| Crystal | Space group | System | Theory | Remark | Result |
|---|---|---|---|---|---|
| bare amorphous Al2O3 | - | C atom (bonded to 3 H, and to Al of the surface) of intact adsorbed GaMe3, coverage 0.90 per nm² | r2SCAN ΔSCF on r2SCAN+rVV10 geometries | its lab check passed, but had no case like this; one small patch, and a learned potential made the glass; partly dissociated, with a bond stretched by over 18%; at best metastable, as a reacted form is lower | binding energy E_b of the carbon 1s level with respect to the vacuum level of the surface without adsorbates (calibrated to one measured line) 289.69 eV |
| TiSi₂O₆ (amorphous) | - | one Cl2 molecule | PBE0-D3(BJ) on r2SCAN+rVV10 geometries | not checked against measurements; a learned potential made the glass; for the intact gas, which may also react with the glass; in some cells counted from a lower form of the glass, or a lower path may be missing | 5-cell median of the bottleneck energy on the easiest permeation path through the glass, relative to the permeant in vacuum 1.89 eV; median diffusion barrier over 5 cells (highest point on the lowest-barrier path through the glass, relative to the lowest-energy site) 2.38 eV |
| 4H-SiC | P63mc | Si on C's site next to interstitial H, on the hexagonal site of C, net spin 0 μB at charge +1 and 1 μB at charge 0, in a metastable form at charge +1 | HISS | one charge is never the lowest (negative U) | mass-weighted structural difference ΔQ = (Σ m_i ΔR_i²)^½ between charge states +1 and 0 1.78 amu^½ Å; largest single-atom relaxation between charge states +1 and 0 1.22 Å |
| pristine molybdenum (110) substrate | - | surface Mo atom (bonded to 10 Mo, and to Cl of the adsorbate; level with the adsorbate-free surface's top heavy atom; one of 2 alike) beside intact adsorbed AlMeCl2, adsorbate coverage of 0.89 per nm² | r2SCAN+rVV10 | at best metastable, as a reacted form is lower | d_min(Mo–Mo) 2.67 Å; maximum Mo–Mo bond length 3.21 Å; Mo–Cl(ads) bond length 2.57 Å |
| (101)-oriented alpha-cristobalite SiO₂ with 4.9 Q3 Si-OH surface sites per nm² | - | band of the O-H stretch of weakly hydrogen-bonded OH bonded to Si (the lower in wavenumber of 2 such; 2 modes per cell) at the reacting site before the step O-H* + HfBr4 → O-HfBr3* + HBr, cell covering 1.6 square nanometres | DFT (PBEsol) | such values missed their lab check in r2SCAN+rVV10 | mean harmonic wavenumber weighted by IR intensity 3491 cm-1 |
| Al(N(CH3)2)(iPr-amd) adsorbed on Al/Cu-terminated η2-CuAl(001) (axes b < c < a) | - | iPr-amd: N,N'-diisopropylacetamidinate | rev-vdW-DF2 | this method missed its lab check | formation energy w.r.t. Al(s) + CH₄(g) + NH₃(g) + H₂(g) 5.37 eV |
| Ge | Fd3̄m, No. 227 | Ge-site Mn impurity at the 90-degree Shockley partial dislocation, Burgers vector 1/6⟨112⟩, line along ⟨110⟩, glide plane (111), core structure: glide set, with the single-period reconstruction, one defect per 16.1 Å of line | DFT (r2SCAN) | - | nearest-neighbor distance of Mn at the dislocation core, charge state -1 2.47 Å; Löwdin charge on Mn at the dislocation core in charge state -1 0.98 e; Hirshfeld magnetic moment of Mn at the dislocation core in charge state -1 3.95 μ_B; distance of the lowest-energy site from the dislocation core centre, charge state -1 1.2 Å; excess Voronoi volume, in the undecorated dislocation core, of the lowest-energy site for defect charge -1 -0.6 % |
| cuprite (Cu₂O) | - | Hᵢ, M_tot = 1 μ_B at q = 0, M_tot = 0 μ_B at q = -1, metastable state at q = -1 | DD-r2SCAN | such values missed their lab check | ΔE_rel at q = 0, initial geometry q = -1 0.16 eV; Huang–Rhys factor on the q = 0 potential energy surface, starting from the q = -1 structure 7.7; effective phonon energy at charge 0, 0/-1 configuration coordinate 17 meV; ΔE_rel at q = -1, initial geometry q = 0 0.14 eV; Huang–Rhys factor on the q = -1 potential energy surface, starting from the q = 0 structure 7.6; effective phonon energy at charge -1, 0/-1 configuration coordinate 15 meV |
| amorphous multicomponent oxide with In, Ga and Zn cations in a mole ratio of 1:2:1 | - | O atom (neighbours Ga at 1.85 Å (which has 4 O), In at 2.01 Å (5 O), In at 2.09 Å (5 O)), sample 5, generated by quenching, no defect introduced, smeared by 1 eV, energy axis anchored to the peak position measured for ZnO | r2SCAN with half a core hole | not checked against measurements; a learned potential made the glass | maximum cross-section σ_max of the 1st of 3 O K-edge absorption peaks 0.87 Mb; O K-edge absorption cross section at the 2nd of 3 peaks 1.04 Mb; O K-edge XANES peak cross-section (peak 3 of 3) 0.81 Mb |
| reaction Ru(acac)2(CO)2(g) → Ru(s) + 3 C2H4(g) + 6 CO(g) + H2(g) | - | acac: acetylacetonate | optB88-vdW//rev-vdW-DF2 | this method missed its lab check, putting depositions too far uphill | reaction energy (electronic) 8.95 eV; reaction free energy at 200 °C with each gas at 1 bar 1.48 eV; reaction free energy at 300 °C with each gas at 1 bar 0.10 eV; reaction free energy at 400 °C with each gas at 1 bar -1.26 eV |
| elementary step NHNH* → 2NH* on the Ir(100) surface | - | - | r2SCAN+rVV10//rev-vdW-DF2 | the same calculation in rev-vdW-DF2 missed its lab check | E_TS − E_IS, with the adsorbed reactant as initial state 0.62 eV; saddle-point energy with respect to the gaseous reactant -2.99 eV |
| amorphous Ga-Zn mixed oxide with a molar Ga-to-Zn ratio of 5:1 | - | Ga atom (neighbours O at 1.84, 1.85, 1.88 and 1.90 Å; nearest metal Ga at 3.08 Å; 4.25 Å from the defect) at an O vacancy holding one H (charge 0; as H on metal; the missing O was bonded to 2 Ga and 2 Zn; nearest metals Zn at 1.8 Å, Ga at 1.9 Å, Ga at 2.0 Å, Zn at 2.2 Å and Ga at 3.3 Å) | HSE06 on r2SCAN geometries | a learned potential made the glass; it may ionize in a larger cell; this form is never the stable one in HSE06 | integrated s spin density within the atom's PAW sphere 0.005 electrons; p-electron spin moment of the atom within its PAW sphere 0.003 electrons; d spin density integrated over the atom's PAW sphere 0.001 electrons |
| reaction Rh(hfac)(CO)2* → Rh(hfac)(CO)* + CO* on Rh(211) precovered with 1.1 hfac per nm² | - | 1.78 nm² cell, hfac: hexafluoroacetylacetonate | RPBE//rev-vdW-DF2 | the reactant is unbound in this method, so this means little | E_TS − E_IS, with the adsorbed reactant as initial state 0.10 eV |
| an O vacancy with added F near the interface of Al2O3 on Ge(001) | - | 0.4 Å into the amorphous Al2O3 from interface 1, the upper (001) face of Ge against Al2O3 | hybrid DFT (HSE06) | one site in one model; one charge is only metastable; includes a wider rearrangement of the stack; this method missed its lab check | (-2/-3) charge transition level above the Ge VBM 0.76 eV |
| amorphous multicomponent oxide with In, Ga and Zn cations in a mole ratio of 2:3:1 | - | In atom (bonded to 6 O; 3.27 Å from the defect) at an O vacancy with one H 2.6 Å away (charge -1; as H on metal; the missing O was bonded to 3 In; the metals nearest to the vacant site are In at 1.5 Å, In at 2.0 Å, In at 2.3 Å, Ga at 3.1 Å and Zn at 3.2 Å) | DFT (r2SCAN) | not checked against measurements; a learned potential made the glass; metals trap two of the electrons, and in HSE06 such forms are almost never as stable as charge +1; without the cell's charged background, about 0.2 eV higher per unit of positive charge; with the core hole its sign may differ | In 1s binding energy shift in the initial-state approximation, relative to the In mean in the pristine film -0.31 eV; initial-state ΔBE(In 1s) vs. the same atom without the defect -0.06 eV |
| monoclinic HfO₂ | - | La(Hf)-Hᵢ associate, charge 0, atom: Hf with 7 O at 2.05 to 2.18 Å, 2.7 Å from the defect | DFT (r2SCAN) | - | net Bader charge on Hf in the ground state 2.65 e; Δq_Bader(Hf) relative to the pristine bulk 0.00 e |